First-principles data

PBEsol ΔSCF on r2SCAN+rVV10 geometries predicts that an O atom (in Cl3H2HfO2Y; bonded to 2 H and Y) of the adsorbed product of the step Y-O-H* + HfCl4 → Y-O-HfCl3* + HCl (earlier: YCp3 binds at O-H and loses Cp as CpH, then H2O replaces the grafted group's Cp with OH, releasing CpH (twice)) on low-cristobalite SiO2 (101) facet terminated by single silanols at 4.9/nm² (adsorbed at a surface density of 0.61 × 10¹⁴ per cm²) (remark: not checked against measurements; one OH had gained or lost an atom beforehand, which the equation doesn't show; the product may have lower forms) has a core-level O 1s binding-energy shift (relative to O bonded to 2 H in gaseous H2O) of -0.15 eV.

rev-vdW-DF2//r2SCAN+rVV10 predicts that the reaction [C2H3O2]* + Hf(MeCp)2Me2 → Me* + [C2H3O2]Hf(MeCp)2Me (Hf(MeCp)2Me2 = dimethylbis(methylcyclopentadienyl)hafnium) at a full inhibitor layer of acetic acid (bound by AcOH + NH2* → C2H3O2* + NH3; 4.3 per nm²) on amorphous Si3N4 with 4.3×10¹⁴ cm⁻² NH2 and 4.3×10¹⁴ cm⁻² NH (1.16 nm² of surface per supercell) (remark: not checked against measurements; an unconfirmed saddle; its edge-sharing tetrahedra may be unusually reactive; one patch of a glass that a learned potential made; the slab has a lower form) has a transition-state energy (relative to the separated reactants) of 1.64 eV and an activation barrier (from the adsorbed state) of 2.48 eV.

PBEsol predicts that the band of the twist of NH2 bonded to Hf and Si (one mode per cell) at the reacting site after the step N-H* + HfCl4 → N-HfCl3* + HCl on (NH2 + H)/Si(100)-(2×1) with one pair on every dimer and all pairs oriented alike along the row (computational cell 1.2 nm² in area) (remark: not checked against measurements; the product may have lower forms) has an infrared intensity (per cell, field normal to the surface) of 0.0 km/mol.

optB88-vdW//rev-vdW-DF2 predicts that the elementary step *Zn(C2H5)2 + *IrF6 → *Zn(C2H5)2F + *IrF5 on the Ir(111) surface (remark: the same calculation in rev-vdW-DF2 missed its lab check; the path may rise further; only an estimate, as no saddle converged; a reactant or product has no intact minimum) has an activation barrier from the separately adsorbed reactants of 0.53 eV.

rev-vdW-DF2 predicts that gaseous Zr(C16H34N2O2)2 (C16H34N2O2 has SMILES CN(CCN(C)CC([O-])C(C)(C)C)CC([O-])C(C)(C)C) (from the crystal with space group P-1, 2 formula units per primitive cell, an ordered model of a disordered crystal) has a dipole moment of 1.67 D, a mean Zr-O bond length of 2.075 Å and a mean Zr-N bond length of 2.647 Å.

optB88-vdW//rev-vdW-DF2 predicts that Mo(CO)6 adsorbed on Si-terminated tetragonal MoSi2(112) precovered with 2.4 Cl per nm² (1.65 nm² cell) (remark: the same calculation in rev-vdW-DF2 missed its lab check on clean surfaces; an adsorbed state may be short-lived; it binds differently on the clean surface) has a change in adsorption energy from the clean surface (positive if weaker) of -0.07 eV.

r2SCAN on HSE06 geometries predicts that a Mg substitutional on Al in 2H-AlN (charge 0, spin 1/2, about C3v symmetry, nucleus: N with 3 Al at 1.84 to 1.88 Å and 1 Mg at 1.99 Å, 3.33 Å from the atom with the most spin, mean of 3 alike) (remark: in a test radical the isotropic part was over 25% off the all-electron value) has an isotropic ¹⁴N hyperfine coupling a of 2.37 MHz and an axial ¹⁴N hyperfine coupling b (A∥ = a + 2b) of 2.47 MHz.

HSE06 gives columnar-ordered Sc-substituted wurtzite GaN (Sc on 50% of cation sites, filled columns parallel to the c axis) (unstrained Ga24Sc24N48 supercell) a lattice constant a of 3.376 Å and a lattice constant c of 5.157 Å.

HSE06//r2SCAN+rVV10 gives the reaction HCl(g) → HCl(surface, split or whole) on initially bare bixbyite Y2O3(111) surface at an adsorbed HCl coverage of 4.6 nm⁻² (periodic surface cell, 1.94 nm² in area) (remark: not checked against measurements; a rebuilt layer, which a real surface needn't reach) a mean reaction energy (from zero up to this coverage) of -2.27 eV and a mean reaction energy (from 3.1 per nm² up to this coverage) of -1.68 eV.

r2SCAN + defect scattering theory predicts that Zn on Ru's site in Ru in P63/mmc has a residual resistivity in the dilute limit (averaged over directions) of 6.40 μΩ cm per at.%, a residual resistivity in the dilute limit (along a) of 6.84 μΩ cm per at.% and a residual resistivity in the dilute limit (along c) of 5.53 μΩ cm per at.%.

r2SCAN+rVV10//rev-vdW-DF2 gives the reaction 7 AlH3(N(CH3)3)(g) + TiBr4(g) → Al3Ti(s) + 4 AlH2Br(g) + 7 N(CH3)3(g) + 13/2 H2(g) (remark: this method missed its lab check, putting depositions too far uphill) an electronic reaction energy of 3.24 eV, a reaction free energy with each gas at 1 bar (200 °C) of -3.30 eV, a reaction free energy with each gas at 1 bar (300 °C) of -4.53 eV and a reaction free energy with each gas at 1 bar (400 °C) of -5.77 eV.

RPBE//rev-vdW-DF2 gives the reaction Ta(NH)I* → TaNI* + H* on N-terminated ε-TaN(10-11) an activation barrier from the adsorbed reactant of 0.99 eV.

harmonic transition-state theory on rev-vdW-DF2 predicts that Si2H6* → 2 SiH3* on Si-terminated Mo5Si3(110) (remark: this method missed its lab check on barriers; it probably has a faster way to split; a reactant or product has no intact minimum) has a log10 of the backward rate constant in s⁻¹ (300 °C, per site at unit coverages) of -2.3.

transition-state theory on HSE06-D3(BJ)//r2SCAN+rVV10 predicts that HfCl4 adsorbed on a full inhibitor layer of 2,2,6,6-tetramethyl-3,5-heptanedione (enol) (bound by Hthd + OH* → C11H19O2* + H2O; 1.7 per nm²), less one molecule per cell, on amorphous HfO2 with 6.7 OH per nm² (1.19 nm² cell) (remark: not checked against measurements; one patch of a glass that a learned potential made; with estimated vibrations) has a Arrhenius activation energy of molecular desorption (250 °C) of 2.99 eV, a log10 of the rate constant of molecular desorption in s⁻¹ (150 °C) of -17.5, a log10 of the rate constant of molecular desorption in s⁻¹ (250 °C) of -10.6 and a log10 of the rate constant of molecular desorption in s⁻¹ (350 °C) of -6.0.

HSE06 (partly with r2SCAN force constants) + T-matrix and Boltzmann transport gives a Ge substitutional on Al in B3 AlSb (1×10²⁰ cm⁻³ of defects in the +1 charge state, neglecting phonon-carrier scattering) (remark: the same calculation in r2SCAN missed its lab check on dopants that give free carriers) a lattice thermal conductivity at 300 K (with only the defect's mass change) of 51.1 W/(m K).

PBEsol ΔSCF on HSE06 geometries predicts that a Si atom (bonded to 4 N at 1.67 to 1.76 Å; 2.2 Å from the defect's centre; 1.7 Å into the amorphous Si3N4 from the interface) at an N dangling bond (backed by two Si) with added F (charge 0; at the interface) in a stack of Si3N4-covered Si(001) (remark: atoms' shifts narrowly missed their lab check; one small model of the interface; the frozen core made Si's shifts 12% too large in test molecules; includes this model's interface dipole) has a core-level Si 2p binding-energy shift (relative to the mean line inside the Si without the defect) of 2.53 eV, an initial-state part of the Si 2p shift (relative to the mean line inside the Si without the defect) of 1.34 eV and a final-state (screening) part of the Si 2p shift (relative to the mean line inside the Si without the defect) of 1.19 eV.